Simulation summary

PET-MAD-S 1.6 (machine-learned potential) gives Ga2AlN2P (Imm2) an elastic Debye temperature of 585.9 K.

DFT (PBEsol) gives Fe₆GeGa (P6̄m2, no. 187) a density of states within about 0.4 eV of the Fermi level of 0.792 states/eV per atom, a spin polarisation near the Fermi level of -11.65 % and a largest spin moment on one atom of 2.162 μB.